Simulation summary

Crystal & Symmetry & Case & Functional & Computed Eg [eV] \\
\hline
BaSb2O6 & No. 123 & -2% biaxial strain parallel to (001) & r²SCAN & 0.00 \\
ordered Mg0.5Zn0.5S0.5Se0.5 & No. 186 & - & DD-r2SCANH & 3.68 \\